When a Σ5(310) grain boundary in Cu with S for its tight atom is calculated with LDA (SIESTA, on a learned potential's structure, basis: double-ζ polarised, mesh ang: 28, reach ang: 12, transmission mesh ang: 130), the specific resistance γR is 0.7689 fΩ m².

When the Ru (10-14) grain boundary (structure 2) is calculated with LDA (CP2K, on a learned potential's structure), the specific resistance γR is 0.5075 fΩ m².

When a (11-23) grain boundary in Ru with S in hole 2 and S in hole 3 is calculated with r2SCAN (our DFT code, on a learned potential's structure), the specific resistance γR is 0.8156 fΩ m².

When a Σ5(310) grain boundary in Mo with O in hole 3 is calculated with LDA (CP2K, unrelaxed, minimal basis), the specific resistance γR is 0.657 fΩ m².

We ran r2SCAN (our DFT code, on a learned potential's structure) on a (10-11) grain boundary in Ru with C in hole 2 and found that its specific resistance γR is 0.6588 fΩ m².

When a Σ7(123) Mo GB whose interstitial site 1 is occupied by S is calculated with LDA (SIESTA, on a learned potential's structure, single-ζ), the specific resistance γR is 0.9079 fΩ m².

We ran r2SCAN (CP2K, on a learned potential's structure) on Mo Σ5(310) GB + C_i (site 2, ×3 cell) and found that its specific resistance γR is 0.8568 fΩ m².

We ran LDA (SIESTA, on a learned potential's structure, single-ζ) on the pristine Σ9(221) Mo GB and found that its specific resistance γR is 0.7461 fΩ m².